LiCa2NS (space group No. 123) by PET-OMat-S (machine-learned potential) => bulk modulus B0 63 GPa
LiHfRhPb (space group No. 216) by vdW-DF3-opt1 => atomic volume 17.0 Å^3/atom
Pd2In3 (space group P-3m1), +2% uniaxial strain along [11-20] by DFT (r2SCAN) (remark: doubtful: the k-mesh, or the interpolation on it, may be too coarse) => a 4.548 Å, length of lattice vector c 5.542 Å; vs measured: unstrained Pd2In3 (D5_13 type, P-3m1): a = 4.53, c = 5.5 Å
hexagonal diamond silicon, (0001) plane strained biaxially by +0.75% by DFT (PBEsol) => strain-induced change in total energy 1.508 meV/atom, half-trace of the in-plane stress tensor (compression negative) 1.652 GPa